DFT results

compound & system & functional & remark & mean energy of the majority-spin Re d level in the conduction band above the valence band edge [eV] & bottom of the majority-spin Re d level in the conduction band, above the valence band edge [eV] & top of the spin-majority Re d-derived band in the CB, measured from the VBM [eV] & filling of the majority-spin Re d level in the conduction band [%] & localisation on the Re atom of the majority-spin Re d band in the conduction band [%] \\
\hline
Zn-site-doped ZnO (P63mc, [Re]/([Re]+[Zn]) = 2.78%, N_Re = 1.2×10²¹ cm⁻³) & periodic neutral doping, host r2SCAN lattice, site symmetry 1, without spin-orbit coupling & LAK on r2SCAN geometries & not checked against measurements; another form is close in energy, and other methods may prefer it & 3.25 & 3.14 & 3.43 & 0.0 & 55 \\